Calculations on Fe2AlB2 (Cmmm) with r2SCAN meta-GGA yield an energy of formation of -0.32 eV/atom.
Calculations on Ag3 As1 Se4 (Pmn21) with an optimally tuned hybrid (PBE-based) yield a tuned share of exact exchange at short range of 27.1 % and a spread of the Wannier function that it's tuned on of 2.47 Å².
Calculations on Au4 Mg1 Sc3(01-15) (R-3m) with r2SCAN meta-GGA yield a surface energy of 1.27 J/m2.
With phonons alone in r2SCAN, at 300 K, we obtain for Ba5 O6 Sc1 (C2/m) a mean free path of electrons at 300 K in r2SCAN, with any correction for spin-orbit coupling of 6.7 nm and a phonon-limited resistivity at 300 K in r2SCAN, with any correction for spin-orbit coupling of 66.22 μΩ cm.
With r2SCAN+U, we obtain for F6 Mo1 Tl2 (P-3m1) a density of 6.84 g/cm³ and an energy above competing phases of 5 meV/atom.
Calculations on In3AlSb4 (I-42m) with HSE06 hybrid DFT yield a calculated least direct gap of 0.84 eV.
With r2SCAN+rVV10, for the best-conducting or the mean polarisation, we obtain for HfMoTc (Cmcm) (remark: above a zero of ε1 at 1.17 eV that is too damped to count) an energy of the lowest plasmon for the best-conducting or the mean polarisation of 11.02 eV.
Calculations on YSc2N3 (P-3m1) with r2SCAN meta-GGA yield a density of 4.91 g/cm³, an energy above competing phases of 54 meV/atom and a cohesive energy of 6.48 eV/atom.